DFT results

SiSn (space group P-3m1), -2% uniaxial strain along [11-20] / DFT-PBEsol / strain energy: 3.584 meV atom⁻¹ / tension-positive uniaxial stress: -2.146 GPa